According to r2SCAN, tetragonal Cu₂CrSiSe₄ [I4̄2m] has a formation energy per atom of -0.41 eV/atom.
According to rVV10, tetragonal MnRu₂PdCo₂ [P4mm] (cell parameters taken from MnFe₂PdCo₂) has a density of states within about 0.2 eV of the Fermi energy of 1.292 states/eV per atom, a spin polarization near E_F of -9.45 %, a highest spin magnetic moment among all atomic sites of 3.119 μ_B, a spin-orbit-induced magnetic anisotropy energy (positive for an easy axis) of -0.048 meV atom⁻¹, a uniaxial magnetocrystalline anisotropy constant K_u (positive for easy axis) of -0.607 MJ/m³ and an orbital magnetic moment of the most magnetic element of 0.026 μ_B.
According to HSE06+D3, tetragonal LiYO₂ [P4/nmm] (cell parameters taken from LiBiO₂) has a calculated minimum vertical band gap of 3.325 eV and a median photon energy of the optical transitions of 9.968 eV.
As measured, unstrained MnAlGe (tetragonal, P4/nmm) has a = 3.91, c = 5.943 Å (X-ray diffraction) and a density of 5.65 g/cm³. At the PBEsol level, Cu2Sb-type MnAlGe ((001)-plane biaxial strain: -0.75%) shows a unit cell dimension a of 3.819 Å, a lattice parameter c of 5.853 Å, a ρ of 6.012 g cm⁻³, a mean nearest-neighbour distance of 2.504 Å, a minimum first-shell distance around Al of 2.519 Å and a longest Al–X distance (X = first-shell neighbor) of 2.703 Å.
According to PBEsol, Mo2Cr2C3 [C2/m] (+1.5% uniaxial strain along [010], other dimensions held) has a density of states within about 0.2 eV of the Fermi energy of 0.674 states/eV per atom, an energy relative to the unstrained structure of 3.053 meV atom⁻¹ and a longitudinal stress in uniaxial tension (+) or compression (−) of 6.322 GPa.
According to GW (G0W0@HSE06), monoclinic CoAsO₄ [P2/m] has a calculated band gap E_g of 4.52 eV.
According to LDA, trigonal Ba₃MnSb₂O₆ [P3̄m1] (at 3 gigapascals) has a density of states within about 0.4 eV of the Fermi energy of 0.202 states/eV per atom, a spin polarization near E_F of 13.31 % and a highest spin magnetic moment among all atomic sites of 4.146 μ_B.
According to PBEsol, tetragonal ZrGe₄SiN₈ [I4̄] has an average electron effective mass of 0.27 m0.
According to rVV10, C8H2F4S4 [C2/m] (at 4.5 GPa) has a reciprocal of the direction-averaged inverse hole effective mass of 1.374 m0.
At the PET-OMat-S (machine-learned potential) level, monoclinic FeCo₂Pt₅ [Cm] shows an arithmetic mean of the Voigt and Reuss shear moduli of 89.79 GPa, a VRH-averaged elastic modulus E of 226.3 GPa, a highest Γ-point phonon frequency of the simulation cell of 230.7 1/cm, a total energy with respect to the Cmmm-ordered phase of -3.521 meV atom⁻¹, a Poisson's ratio from the Hill-averaged bulk and shear moduli of 0.260 and a longitudinal acoustic velocity (polycrystalline average) of 4.062 km s⁻¹.
According to r2SCAN, tetragonal Ti₂Cu₃ [I4/mmm] ((001)-plane biaxial strain: -0.5%) has a magnetic moment of 0.28 μ_B/atom.
According to rVV10, AsSb2Te4 [R-3m] has an elastic constant C33 of 46.72 GPa, an elastic constant C44 of 11.85 GPa and a Poisson's ratio from the Hill-averaged bulk and shear moduli of 0.421.